Simulation summary

Calculations on monoclinic indium sesquiselenide [Cm] with r2SCAN+rVV10 yield a formation enthalpy of -0.64 eV atom⁻¹. As measured, In2Se3 (SOL-A) has a formation enthalpy of -78 kcal/mol (298 K). With r2SCAN, we obtain for monoclinic Li2GdSiN3 [C2/m] a calculated density of 4.55 g cm⁻³, a formation energy ΔEcp relative to the most competing phases of 157 meV per atom and a cohesive energy per atom of 4.89 eV atom⁻¹.